First-principles data

With DFT-r2SCAN, we obtain for ordered YMg0.75Zn0.25 [P4/mmm, No. 123] a 4d-projected local density of states at the Fermi level per eV per yttrium atom of 1.24 and a 3d-projected local density of states at the Fermi level per eV per zinc atom of 0.021. Calculations on La2CoAuC [P4/mmm] with DFT-r2SCAN yield a 5d-projected local density of states at the Fermi level per eV per lanthanum atom of 0.58, a 4f-projected local density of states at the Fermi level per eV per lanthanum atom of 0.068, a 3d-projected local density of states at the Fermi level per eV per cobalt atom of 0.41, a 5d-projected local density of states at the Fermi level per eV per gold atom of 0.068 and a 2p-projected local density of states at the Fermi level per eV per carbon atom of 0.068.